Computed values

Within r²SCAN, substitutional iron on the zirconium site in ordered Hf0.5Zr0.5O2 [P-1] (an ordered alloy) (remark: this charge state isn't settled) is found to have a net atomic charge of Fe from Bader analysis, defect charge state +3 of 1.91 e, a net atomic charge of Fe from Bader analysis, defect charge state +1 of 1.97 e, a net atomic charge of Fe from Bader analysis, defect charge state 0 of 1.92 e, a net atomic charge of Fe from Bader analysis, defect charge state -1 of 1.87 e and a net atomic charge of Fe from Bader analysis, defect charge state -2 of 1.48 e.
Substitutional iron on the gallium site in tetragonal ordered Ga0.5Al0.5Sb [P-4m2] (an ordered alloy) was studied in r2SCAN+rVV10, where its net atomic charge of Fe from Bader analysis, defect charge state 0 equals 0.57 e and its net atomic charge of Fe from Bader analysis, defect charge state -1 equals 0.51 e.